scalar-relativistic r2SCAN predicts that a pair of neutral Be and As atoms in vacuum (lowest-energy electronic solution found, vs. two non-interacting atoms) (remark: not checked against measurements) has an interaction energy at a separation of 0.1 Å of 9244.9 eV, an interaction energy at a separation of 0.125 Å of 6417.4 eV, an interaction energy at a separation of 0.15 Å of 4645.4 eV, an interaction energy at a separation of 0.2 Å of 2640.9 eV, an interaction energy at a separation of 0.25 Å of 1638.4 eV and an interaction energy at a separation of 0.3 Å of 1094.0 eV. scalar-relativistic r2SCAN gives a pair of neutral Mo and In atoms in vacuum (lowest-energy electronic solution found, vs. two non-interacting atoms) (remark: not checked against measurements) an interaction energy at a separation of 0.35 Å of 8202.4 eV, an interaction energy at a separation of 0.4 Å of 5624.4 eV, an interaction energy at a separation of 0.45 Å of 4011.3 eV, an interaction energy at a separation of 0.5 Å of 2965.7 eV, an interaction energy at a separation of 0.6 Å of 1706.1 eV and an interaction energy at a separation of 0.7 Å of 998.3 eV. scalar-relativistic r2SCAN predicts that a pair of neutral Ga and Bi atoms in vacuum (lowest-energy electronic solution found, vs. two non-interacting atoms) (remark: not checked against measurements) has an interaction energy at a separation of 0.8 Å of 570.1 eV, an interaction energy at a separation of 0.9 Å of 349.0 eV and an interaction energy at a separation of 1 Å of 215.0 eV. scalar-relativistic CCSD(T) gives an isolated pair of neutral Pd and Ba atoms (lowest electronic state found, relative to the separate atoms) (remark: not checked against measurements) an interaction energy at a separation of 0.6 Å of 1956.1 eV, an interaction energy at a separation of 0.7 Å of 1136.4 eV, an interaction energy at a separation of 0.9 Å of 443.5 eV, an interaction energy at a separation of 1 Å of 275.8 eV, an interaction energy at a separation of 1.1 Å of 171.3 eV and an interaction energy at a separation of 1.2 Å of 106.9 eV. scalar-relativistic r2SCAN predicts that a pair of neutral As and Br atoms in vacuum (lowest-energy electronic solution found, vs. two non-interacting atoms) (remark: not checked against measurements) has an interaction energy at a separation of 0.25 Å of 11672.5 eV, an interaction energy at a separation of 0.3 Å of 7523.2 eV, an interaction energy at a separation of 0.35 Å of 5025.0 eV, an interaction energy at a separation of 0.4 Å of 3514.6 eV, an interaction energy at a separation of 0.45 Å of 2508.6 eV and an interaction energy at a separation of 0.5 Å of 1832.5 eV. scalar-relativistic PBE0 gives an isolated pair of neutral Mg and S atoms (lowest electronic state found, relative to the separate atoms) (remark: not checked against measurements) an interaction energy at a separation of 0.125 Å of 9826.6 eV, an interaction energy at a separation of 0.15 Å of 7229.8 eV, an interaction energy at a separation of 0.2 Å of 4235.1 eV, an interaction energy at a separation of 0.25 Å of 2660.9 eV, an interaction energy at a separation of 0.3 Å of 1777.6 eV and an interaction energy at a separation of 0.35 Å of 1255.5 eV. scalar-relativistic r2SCAN gives a pair of neutral Mg and V atoms in vacuum (lowest-energy electronic solution found, vs. two non-interacting atoms) (remark: not checked against measurements; r2SCAN's free V atom has a configuration that isn't the lowest in CCSD(T)) an interaction energy at a separation of 0.8 Å of 148.3 eV, an interaction energy at a separation of 0.9 Å of 99.64 eV, an interaction energy at a separation of 1 Å of 64.93 eV, an interaction energy at a separation of 1.1 Å of 42.10 eV, an interaction energy at a separation of 1.2 Å of 27.72 eV and an interaction energy at a separation of 1.3 Å of 18.67 eV. scalar-relativistic PBE0 predicts that a pair of neutral Pt and Au atoms in vacuum (lowest-energy electronic solution found, vs. two non-interacting atoms) (remark: not checked against measurements; lacks spin-orbit coupling, which matters here) has an interaction energy at a separation of 1.2 Å of 138.9 eV, an interaction energy at a separation of 1.3 Å of 89.27 eV, an interaction energy at a separation of 1.4 Å of 56.78 eV, an interaction energy at a separation of 1.5 Å of 35.68 eV, an interaction energy at a separation of 1.6 Å of 21.96 eV and an interaction energy at a separation of 1.8 Å of 7.119 eV. scalar-relativistic CCSD(T) gives a pair of neutral As and W atoms in vacuum (lowest-energy electronic solution found, vs. two non-interacting atoms) (remark: not checked against measurements; lacks spin-orbit coupling, which matters here; less sure, as one determinant describes the pair poorly) an interaction energy at a separation of 1.2 Å of 75.84 eV. scalar-relativistic PBE0 gives a pair of neutral Y and Ru atoms in vacuum (lowest-energy electronic solution found, vs. two non-interacting atoms) (remark: not checked against measurements) an interaction energy at a separation of 1.3 Å of 36.91 eV, an interaction energy at a separation of 1.4 Å of 20.00 eV, an interaction energy at a separation of 1.5 Å of 9.572 eV, an interaction energy at a separation of 1.6 Å of 3.296 eV, an interaction energy at a separation of 1.8 Å of -2.198 eV and an interaction energy at a separation of 2 Å of -3.432 eV. scalar-relativistic r2SCAN gives a pair of neutral P and Au atoms in vacuum (lowest-energy electronic solution found, vs. two non-interacting atoms) (remark: not checked against measurements) an interaction energy at a separation of 0.6 Å of 935.7 eV, an interaction energy at a separation of 0.7 Å of 556.8 eV, an interaction energy at a separation of 0.8 Å of 343.1 eV, an interaction energy at a separation of 0.9 Å of 211.1 eV, an interaction energy at a separation of 1 Å of 130.0 eV and an interaction energy at a separation of 1.1 Å of 80.07 eV. scalar-relativistic ωB97M-V gives a pair of neutral In and Sb atoms in vacuum (lowest-energy electronic solution found, vs. two non-interacting atoms) (remark: not checked against measurements) an interaction energy at a separation of 0.8 Å of 710.2 eV, an interaction energy at a separation of 0.9 Å of 454.6 eV, an interaction energy at a separation of 1 Å of 289.2 eV, an interaction energy at a separation of 1.1 Å of 183.4 eV, an interaction energy at a separation of 1.2 Å of 117.1 eV and an interaction energy at a separation of 1.3 Å of 75.42 eV. scalar-relativistic CCSD(T) gives a pair of neutral Co and Nb atoms in vacuum (lowest-energy electronic solution found, vs. two non-interacting atoms) (remark: not checked against measurements; less sure, as one determinant describes the pair poorly) an interaction energy at a separation of 1.2 Å of 32.68 eV, an interaction energy at a separation of 1.3 Å of 17.73 eV, an interaction energy at a separation of 1.5 Å of 3.663 eV, an interaction energy at a separation of 1.6 Å of 0.406 eV, an interaction energy at a separation of 1.8 Å of -1.091 eV and an interaction energy at a separation of 2 Å of -1.940 eV. scalar-relativistic MP2 gives a pair of neutral Ga and Re atoms in vacuum (lowest-energy electronic solution found, vs. two non-interacting atoms) (remark: not checked against measurements; lacks spin-orbit coupling, which matters here; less sure, as one determinant describes the pair poorly) an interaction energy at a separation of 1.4 Å of 29.44 eV. scalar-relativistic CCSD(T) gives an isolated pair of neutral Br and Mo atoms (lowest electronic state found, relative to the separate atoms) (remark: not checked against measurements) an interaction energy at a separation of 0.45 Å of 3129.2 eV, an interaction energy at a separation of 0.5 Å of 2248.1 eV, an interaction energy at a separation of 0.6 Å of 1201.9 eV, an interaction energy at a separation of 0.7 Å of 702.7 eV, an interaction energy at a separation of 0.8 Å of 438.5 eV and an interaction energy at a separation of 0.9 Å of 281.7 eV. scalar-relativistic r2SCAN predicts that a pair of neutral Ag and Ba atoms in vacuum (lowest-energy electronic solution found, vs. two non-interacting atoms) (remark: not checked against measurements) has an interaction energy at a separation of 0.8 Å of 716.8 eV, an interaction energy at a separation of 0.9 Å of 451.1 eV, an interaction energy at a separation of 1 Å of 282.0 eV, an interaction energy at a separation of 1.1 Å of 177.5 eV, an interaction energy at a separation of 1.2 Å of 113.4 eV and an interaction energy at a separation of 1.3 Å of 73.49 eV. scalar-relativistic MP2 gives an isolated pair of neutral In and Re atoms (lowest electronic state found, relative to the separate atoms) (remark: not checked against measurements) an interaction energy at a separation of 1 Å of 281.6 eV. scalar-relativistic Hartree-Fock predicts that a pair of neutral B and Se atoms in vacuum (lowest-energy electronic solution found, vs. two non-interacting atoms) (remark: not checked against measurements) has an interaction energy at a separation of 0.1 Å of 11784.7 eV, an interaction energy at a separation of 0.125 Å of 8152.5 eV, an interaction energy at a separation of 0.15 Å of 5883.0 eV, an interaction energy at a separation of 0.2 Å of 3351.3 eV, an interaction energy at a separation of 0.25 Å of 2107.4 eV and an interaction energy at a separation of 0.3 Å of 1433.7 eV. scalar-relativistic ωB97M-V predicts that a pair of neutral Cr and Ge atoms in vacuum (lowest-energy electronic solution found, vs. two non-interacting atoms) (remark: not checked against measurements) has an interaction energy at a separation of 2 Å of -0.203 eV and an interaction energy at a separation of 2.2 Å of -1.066 eV. scalar-relativistic MP2 gives a pair of neutral Be and I atoms in vacuum (lowest-energy electronic solution found, vs. two non-interacting atoms) (remark: not checked against measurements; the basis may hold a barely bound electron too tightly) an interaction energy at a separation of 0.3 Å of 1740.3 eV. scalar-relativistic MP2 predicts that a pair of neutral Ne and Cr atoms in vacuum (lowest-energy electronic solution found, vs. two non-interacting atoms) (remark: not checked against measurements) has an interaction energy at a separation of 0.4 Å of 1013.2 eV, an interaction energy at a separation of 0.45 Å of 712.4 eV, an interaction energy at a separation of 0.5 Å of 509.3 eV, an interaction energy at a separation of 0.6 Å of 277.2 eV, an interaction energy at a separation of 0.7 Å of 164.7 eV and an interaction energy at a separation of 0.8 Å of 105.8 eV. scalar-relativistic LDA predicts that a pair of neutral Ar and Ge atoms in vacuum (lowest-energy electronic solution found, vs. two non-interacting atoms) (remark: not checked against measurements) has an interaction energy at a separation of 0.5 Å of 1114.2 eV, an interaction energy at a separation of 0.6 Å of 602.8 eV, an interaction energy at a separation of 0.7 Å of 352.1 eV, an interaction energy at a separation of 0.8 Å of 221.2 eV, an interaction energy at a separation of 0.9 Å of 145.6 eV and an interaction energy at a separation of 1 Å of 97.51 eV. scalar-relativistic MP2 gives an isolated pair of neutral V and Ta atoms (lowest electronic state found, relative to the separate atoms) (remark: not checked against measurements; lacks spin-orbit coupling, which matters here) an interaction energy at a separation of 1.1 Å of 65.74 eV. scalar-relativistic Hartree-Fock gives an isolated pair of neutral Mn and Ni atoms (lowest electronic state found, relative to the separate atoms) (remark: not checked against measurements) an interaction energy at a separation of 0.6 Å of 584.9 eV, an interaction energy at a separation of 0.7 Å of 324.5 eV, an interaction energy at a separation of 0.8 Å of 191.9 eV, an interaction energy at a separation of 0.9 Å of 118.3 eV, an interaction energy at a separation of 1 Å of 74.85 eV and an interaction energy at a separation of 1.1 Å of 49.67 eV.